First-principles data

Crystal; Symmetry; Case; Functional; Result
Hf2NiN; No. 63; -; r2SCAN meta-GGA; "√⟨v_F²⟩ 3.97 10⁵ m/s; ħω_p,a 4.36 eV; ħω_p,b 4.02 eV; Drude plasma frequency for E ∥ c 3.37 eV"
Zr3RhO; No. 63; (041) face; r²SCAN+rVV10; E_surf 2.06 J m⁻²
Ti3GaC4; Pm-3m; -; r²SCAN, from the optical spectrum; plasma frequency of the Drude term 4.95 eV
Sc4AsTe3; No. 164; -; r²SCAN+rVV10; volume per atom 23.8 Å³ per atom